First-principles data

Se$_{3}$TeW$_{2}$, 2D form | DFT (PBE) (remark: doubtful) | ionization energy: 4.8 eV
CoIr2Si6 in P-3m1 | PET-OMat-S (machine-learned potential) (remark: without LO-TO splitting) | highest zone-center phonon frequency: 360 cm-1